A Mn-for-Ta substitution in anosovite-type tritantalum pentanitride (8f site, 6-fold N coordination, ⟨d⟩ = 2.09 Å) was studied in DD-RSH-CAM, where its nearest-neighbour Mn–N distance, charge state +2 equals 1.88 Å, its Mn displacement from the ideal lattice site, charge state +2 equals 0.19 Å, its nearest-neighbour Mn–N distance, charge state +1 equals 1.91 Å, its Mn displacement from the ideal lattice site, charge state +1 equals 0.18 Å, its nearest-neighbour Mn–N distance, charge state -1 equals 2.01 Å and its Mn displacement from the ideal lattice site, charge state -1 equals 0.10 Å.
Within DFT-HSE06, a Mn-for-Al substitution in monoclinic ordered Sc<sub>0.125</sub>Al<sub>0.875</sub>N in Cm (alloy with ordered site occupancy, 2a crystallographic site with 4 adjacent nitrogen atoms, 1.91 Å away on average) is found to have a nearest-neighbour Mn–N distance, charge state +2 of 1.76 Å, a Mn displacement from the ideal lattice site, charge state +2 of 0.02 Å, a nearest-neighbour Mn–N distance, charge state +1 of 1.85 Å, a Mn displacement from the ideal lattice site, charge state +1 of 0.07 Å, a nearest-neighbour Mn–N distance, charge state 0 of 1.96 Å and a Mn displacement from the ideal lattice site, charge state 0 of 0.06 Å.
Within DD-RSH-CAM, a Mn-for-Ga substitution in monoclinic ordered Ga<sub>0.125</sub>Al<sub>0.875</sub>N in Cm (ordered alloy) is found to have a nearest-neighbour Mn–N distance, charge state +3 of 1.88 Å, a Mn displacement from the ideal lattice site, charge state +3 of 0.04 Å, a nearest-neighbour Mn–N distance, charge state +2 of 1.86 Å, a Mn displacement from the ideal lattice site, charge state +2 of 0.02 Å, a nearest-neighbour Mn–N distance, charge state +1 of 1.91 Å and a Mn displacement from the ideal lattice site, charge state +1 of 0.05 Å.